First-principles data

short-circuited NbN(111)/Al0.67Sc0.33N(0001)/NbN(111) capacitor with a wurtzite film and N-terminated electrodes, monodomain layer 8 cation planes thick, lower-fraction cation ordered into zigzag chains, abrupt junctions, B1-phase NbN strained to be commensurate with the layer, plane index rising toward the interface P points to / r2SCAN+rVV10 (remark: not checked against measurements; the electrode is strained by up to 5.0%; an electrode reconstructed) / density of states at the Fermi level in cation plane 1: 0.0036 per eV per cation / density of states at the Fermi level in cation plane 2: 0.00027 per eV per cation / density of states at the Fermi level in cation plane 3: 2.8e-05 per eV per cation / density of states at the Fermi level in cation plane 4: 6.3e-06 per eV per cation / density of states at the Fermi level in cation plane 5: 2.3e-05 per eV per cation / density of states at the Fermi level in cation plane 6: 0.00015 per eV per cation
amorphous In-Ga-Zn-O (In:Ga:Zn = 2:1:2), O atom (bonded to 2 In and 2 Ga; to 1 In, 2 Ga and 1 Zn without the defect; 3.84 Å from the defect) at interstitial H (charge -1; as a hydroxyl; nearest metals Ga at 2.3 Å, In at 2.4 Å, In at 2.6 Å, Zn at 2.7 Å and In at 2.9 Å) / LAK on r2SCAN geometries (remark: such values missed their lab check; a learned potential made the glass; metals trap two of the electrons, and in HSE06 such forms are almost never as stable as charge +1) / quadrupole coupling C_Q of ¹⁷O: -3.02 MHz
the gas-phase dissociation SnF4(AsH3)⁻ (in loosely held pieces) → SnF3(AsH3)⁻ (as loosely held pieces) + F / ωB97M-V//ωB97X-D3(BJ) (remark: not checked against measurements) / dissociation energy at 0 K: 2.79 eV
TaC [No. 225], vacancy-assisted Ti migration, occupying the Ta lattice site, associated with a missing Ta atom / PBEsol on r2SCAN geometries (remark: not checked against measurements) / solute-vacancy binding energy (positive if they attract): -0.09 eV
near-interface Ga dangling bond with three N back-bonds at SiO2 on both polar faces of Al0.25Ga0.75N, 0.6 Å into the Al0.25Ga0.75N from interface 1, the metal face, (0001), of Al0.25Ga0.75N against SiO2, total charge 0, reaction: Ga• + H2 → Ga-H + H / HSE06 (remark: one path at one site in one model; the H2 is bound to the site; the released atom ends up bonded, not free; not checked against measurements) / energy of the initial state relative to the neutral dangling bond alone and H2 in the gas: -0.23 eV / energy of the transition state relative to the neutral dangling bond alone and H2 in the gas: 1.07 eV / energy of the final state relative to the neutral dangling bond alone and H2 in the gas: -0.13 eV / reaction energy from separated reactants to separated products: 1.20 eV
NH2/H-terminated AlN(10-10), with one NH2 per surface Al and one H per surface N, reaction N-AlCl2* + N2H4 → N-AlCl(NHNH2)* + HCl (co-reactant's ligand exchange; following N-H* + AlCl3 → N-AlCl2* + HCl; the grafted Al is bonded to one N and two NH2 of the surface), lateral cell area of 0.93 nm² / r2SCAN+rVV10 / length of the new Al-N bond in the product: 1.84 Å
unmodified copper (100), ordered monolayer of the sulfonic acid C18H38O3S (R-SO3H → RSO3* + ½ H2, R = octadecyl), 1-molecule cell, 3.94 molecules/nm² / optB88-vdW on rev-vdW-DF2 geometries (remark: not checked against measurements) / reaction energy per molecule (from the uncoated surface and the gas, negative if favourable): -3.54 eV
N in place of O at the 180° domain wall on (010) in polar orthorhombic (Pca21) HfO2, with the tetragonal pattern reversed and the polar layers in register, which is locally Pbca, at +1% biaxial strain across the polar axis, charge -1, defect at (0.25, 0.75, 0.25) of the non-polar parent's cell, 3-fold O site, one defect per 53 Å² of wall, wall moving with oxygen crossing the cation plane / r2SCAN on r2SCAN+rVV10 geometries (remark: not checked against measurements; uncorrected for its images' field, which can attract the wall) / barrier for the wall to step through the defect (easier direction): 0.890 eV / barrier for the wall to step through the defect (harder direction): 0.955 eV / highest overall climb for the wall to pass the defect (easier direction): 0.969 eV / highest overall climb for the wall to pass the defect (harder direction): 1.007 eV
amorphous InGaZnO4 (cooled at 270 K/ps), Zn atom (bonded to 4 O; 2.55 Å from the defect) at interstitial H (charge +1; as a hydroxyl; nearest metals Ga at 2.4 Å, Zn at 2.6 Å, Ga at 2.6 Å, In at 2.7 Å and In at 2.7 Å) / LAK on r2SCAN geometries (remark: such values missed their lab check; a learned potential made the glass) / quadrupole coupling C_Q of ⁶⁷Zn: 34.7 MHz
H diffusion in bulk fcc Rh / RPBE (remark: the same calculation in r2SCAN missed its lab check) / migration barrier of the interstitial H: 0.37 eV
SiCl4 adsorbed on amorphous Ta2O5 with 4.7 OH per nm², coverage 0.79 per nm², intact / r2SCAN+rVV10 (remark: one small patch, and a learned potential made the glass; the surface is metastable, as it has a lower form; at best metastable, as a reacted form is lower in r2SCAN+rVV10) / deformation energy of the surface: 0.01 eV / deformation energy of the adsorbate: 0.00 eV / interaction energy of the deformed adsorbate and surface: -0.64 eV / nonlocal dispersion term of the adsorption energy: -0.45 eV / zero-point energy change on adsorption: 0.01 eV / highest harmonic wavenumber of the adsorbate: 614 cm-1
step from cyclo[C(CHCH3)CHCH(O)CHCHCH]* and O* (initial state) to cyclo[C(CHCH2)CHCH(O)CHCHCH]* and OH* (final state) on the Mo(111) facet / rev-vdW-DF2 (remark: not checked against measurements) / reaction energy (each species adsorbed separately): 0.29 eV
a 4-atom Bi cluster on monolayer MoS2, unreacted with the surface / r2SCAN+rVV10 (remark: this method missed its lab check; the flat form isn't level) / energy of the heaped or upright form less the flat-lying form: -1.47 eV
a rearranged form of bare β-Si3N4(0001), after replacing 0.7 N per nm² by 3 Cl each, 1.50 nm² cell / r2SCAN+rVV10 (remark: a rebuilt layer, which a real surface needn't reach) / number of broken back bonds in the cell: 2
H2S on clean α-Al2O3(0001), coverage 0.73 per nm², reacted: split into SH (on Al) and H (on O), 1 S-H bond opened / RPBE-D3//r2SCAN+rVV10 (remark: not checked against measurements; other products may be lower) / reactive adsorption energy from the gas (negative if exothermic): -1.56 eV
reaction 5 Nb(CH3)3Cl2(g) + 3 SiCl4(g) + 37/2 H2(g) → Nb5Si3(s) + 15 CH4(g) + 22 HCl(g) / optB88-vdW//rev-vdW-DF2 (remark: this method missed its lab check, putting depositions too far uphill) / electronic reaction energy: -0.57 eV / reaction free energy with each gas at 1 bar (200 °C): -5.38 eV / reaction free energy with each gas at 1 bar (300 °C): -6.63 eV / reaction free energy with each gas at 1 bar (400 °C): -7.82 eV
interstitial O2 in amorphous In-Ga-O (In:Ga = 2:1), adjacent to a void, where the 0 charge state is a spin-triplet O2 molecule with one O coordinated to In at 2.62 Å and the other to no cation, E_F at the conduction band edge, with respect to gaseous O2 / DD-PBE0 (remark: a learned potential made the glass; not checked against measurements, and a related check on crystals missed; without dispersion; one site in one model) / formation energy (charge 0): 1.42 eV / formation energy (charge -1): 0.54 eV / formation energy (charge -2): -0.01 eV
amorphous oxide of Ga and Zn in the atomic ratio 1:5, H atom (of a hydroxyl; nearest O at 1.015 and 1.59 Å; its O has Ga at 1.91 Å (which has 4 O), Zn at 2.02 Å (4 O), Zn at 2.21 Å (4 O)) at interstitial H (charge -1; as a hydroxyl; nearest metals Zn at 2.2 Å, Ga at 2.3 Å, Zn at 2.5 Å, Zn at 2.6 Å and Zn at 2.7 Å) / r²SCAN (remark: such values missed their lab check, which had only other elements; a learned potential made the glass; metals trap two of the electrons, and in HSE06 such forms are almost never as stable as charge +1; includes a lasting rearrangement of the glass) / quadrupole coupling C_Q of ²H: 0.158 MHz / field-gradient asymmetry η: 0.14
formation of H2O and GeH2(GeH3)(OGeH3) from H2O2 and GeH2(GeH3)2 in aqueous solution, 1 mol dm⁻³ in pure water, undissociated forms, no explicit solvent / ωB97M-V/C-PCM//B3LYP-D4 (remark: checked against only a few measurements) / Gibbs energy of reaction at 25 °C: -335.0 kJ/mol
β-Ga2O3 (C2/m) with Hf on 2.5% of the Ga sites (9.5×10²⁰ cm⁻³), periodic array of neutral dopants, site beside 6 O, at the undoped r2SCAN lattice, no spin-orbit coupling / LAK on r2SCAN geometries (remark: the same calculation in HSE06 missed its lab check) / rise of the absorption edge (undoped host with as many electrons in rigid bands): 1.027 eV / optical effective mass (undoped host with as many electrons in rigid bands): 0.427 m_e / unscreened plasma energy (undoped host with as many electrons in rigid bands): 1.75 eV
pair of neutral Cr and Bi atoms in vacuum, lowest-energy electronic state found / scalar-relativistic r2SCAN / energy of the next electron configuration found above the lowest (1.2 Å apart): 0.02 eV / energy of the next electron configuration found above the lowest (1.3 Å apart): 0.43 eV / energy of the next electron configuration found above the lowest (1.4 Å apart): 0.05 eV / energy of the next electron configuration found above the lowest (1.5 Å apart): 0.20 eV / energy of the next electron configuration found above the lowest (1.6 Å apart): 0.03 eV / energy of the next electron configuration found above the lowest (1.8 Å apart): 0.57 eV
the gas-phase dissociative electron attachment e⁻ + ReH2 → ReH + H⁻ / PBE0-D3(BJ)//ωB97X-D3(BJ) (remark: not checked against measurements; a ground state's spin is unsure) / thermochemical threshold energy at 0 K: 2.12 eV
pair of neutral Ne and Pd atoms in vacuum, different orbitals for different spins, lowest state found / scalar-relativistic r2SCAN / expectation value of S² (1.8 Å apart): 0.00 / expectation value of S² (2 Å apart): 0.00 / expectation value of S² (2.2 Å apart): 0.01 / expectation value of S² (2.4 Å apart): 0.00 / expectation value of S² (2.6 Å apart): 0.06
solid Y(iPr-guan)3, molecular crystal, space group P-1, 2 formula units per primitive cell / r2SCAN+rVV10//rev-vdW-DF2 (remark: the same calculation in rev-vdW-DF2 missed its lab check on differences between like compounds; melting and decomposition are ignored) / log10 of the vapor pressure in Pa (25 °C): -8.7 / log10 of the vapor pressure in Pa (150 °C): -0.7 / log10 of the vapor pressure in Pa (200 °C): 1.3 / log10 of the vapor pressure in Pa (250 °C): 2.9 / sublimation temperature at a vapor pressure of 1 Torr: 497 K
F out-diffusion at Si-terminated CoSi2(111), fluorine at 2.0 atoms per nm², moving from its lowest energy minimum at depths of 2.58 to 5.16 Å to its lowest at depths up to 2.58 Å / BEEF-vdW + harmonic transition-state theory on rescaled rev-vdW-DF2 geometries and vibrations (remark: not checked against measurements; the thin clean slab is slightly more stable with its upper planes slid) / log10 of the rate constant in s⁻¹ (200 °C): 8.1 / log10 of the rate constant in s⁻¹ (300 °C): 8.9 / log10 of the rate constant in s⁻¹ (400 °C): 9.5
rock salt Al0.67Sc0.33N with Mg on 8.33% of the cation sites and Ti on 8.33% of the cation sites, stress-free, one quasi-random Al24Sc16Ti4Mg4N48 cell / r2SCAN+rVV10 (remark: not checked against measurements) / lattice constant a: 4.250 Å
non-crystalline AlOF, reaction Al(acac)3* → Al vacancy + Al(acac)3(g) at a top Al atom (originally bonded to 4 F and 2 O), on a reconstructed surface, cell area 1.39 nm² / RPBE//r2SCAN+rVV10 (remark: not checked against measurements; a state may be metastable; crowded by its periodic images; one site of one small amorphous model) / desorption energy of the etch product: -0.44 eV
gaseous WF3, name: tungsten trifluoride / B2GP-PLYP-D3(BJ)//ωB97X-D3(BJ) (remark: not checked against measurements; includes a large, rough spin-orbit shift; a ground state's spin is unsure) / adiabatic ionization energy: 8.43 eV
amorphous In-Ga-Zn oxide (In:Ga:Zn = 1:3:2), O atom (of a hydroxyl; neighbours Zn at 1.99 Å (which has 4 O), Ga at 2.10 Å (5 O); H at 0.981 Å; 0.98 Å from the defect) at interstitial H (charge -1; as a hydroxyl; nearest metals Zn at 2.3 Å, Ga at 2.4 Å, Ga at 2.4 Å, In at 2.8 Å and In at 3.2 Å) / r²SCAN (remark: not checked against measurements; a learned potential made the glass; metals trap two of the electrons, and in HSE06 such forms are almost never as stable as charge +1; includes a lasting rearrangement of the glass; without the cell's charged background, about 0.2 eV higher per unit of positive charge; with the core hole its sign may differ) / initial-state O 1s binding-energy shift (relative to its element's mean in the defect-free film): 0.84 eV / initial-state O 1s binding-energy shift (relative to the same atom without the defect): 0.98 eV
H-passivated Si(001)-(2×1) with one P atom immediately below the reaction site, reaction SiCl2(g) + H* → SiHCl2* (insertion in a surface bond) at a surface Si atom, lateral cell area of 2.36 nm² / r2SCAN+rVV10 (remark: not checked against measurements) / adsorption energy before reaction (negative if bound): -0.61 eV
AlEt3 adsorbed on dried amorphous SiO2, with strained, exposed Si and 1.4 free OH per nm², coverage 0.69 per nm², reacted: split into AlC4H10 (on O) and C2H5 (on Si), 1 Al-C bond opened / HSE06-D3//r2SCAN+rVV10 (remark: the same calculation in r2SCAN+rVV10 missed its lab check; one small patch, and a learned potential made the glass; counts from the monomer, though the vapour can be largely dimers; the surface is metastable, as it has a lower form; other products may be lower) / reactive adsorption energy from the gas (negative if exothermic): -4.15 eV
HI adsorbed on N/Ti-terminated TiN(100) / detailed balance with unit sticking on rev-vdW-DF2 (remark: this method missed its lab check on binding energies) / log10 of the desorption rate constant in s⁻¹ (200 °C): 11.2 / log10 of the desorption rate constant in s⁻¹ (300 °C): 11.7 / log10 of the desorption rate constant in s⁻¹ (400 °C): 12.1